Computed values

compound & space group & system & theory & remark & result \\
\hline
Mg2Rh2Al & P4/mbm & Cd substituting for Mg, 1 in 12 & GGA-PBEsol & - & density of states within about 0.4 eV of the Fermi level 0.271 states/eV per atom \\
LiYCu2P2 & P-3m1 & (10-10) surface, 3.4 Å film & BEEF-vdW & - & density of states within about 0.2 eV of the Fermi level 0.300 states/eV per atom \\
ordered GaAlSTe$_{0.5}$Se$_{1.5}$ & No. 1 & - & MS1 & doubtful: it includes the strain energy of another functional's geometry & energy of mixing from GaAlSSe2 and GaAlSTe2 in the Cc structure 3.549 meV/atom \\
In$_{3}$AlGa$_{2}$As$_{3}$Sb$_{3}$ & No. 157 & - & PBE0 & - & energy of mixing from InGaAsSb and InAlAsSb in the P3m1 structure 0.609 meV/atom \\
LaCuS$_{2}$ & No. 14 & As$_{\mathrm{S}}$ center (3-fold site), sublattice concentration 1/16 & DFT-LDA & doubtful & net spin moment of the cell 0.000 μB; largest spin moment on one atom 0.000 μB \\
Ti$_{2}$Al$_{5}$ & No. 139 & neutral V$_{\mathrm{Ti}}$ center, 35-atom supercell & GGA-PBEsol & - & density of states within about 0.4 eV of the Fermi level 0.661 states/eV per atom \\
Hf$_{3}$Rh$_{2}$Co & No. 123 & - & MS-B86bl & doubtful: it includes the strain energy of another functional's geometry & energy of formation -0.70 eV per atom \\
Cu$_{2}$Al$_{3}$ & No. 164 & Cd$_{\mathrm{Cu}}$ center, sublattice concentration 1/12 & GGA-PBEsol & - & substitution energy 1.93 eV \\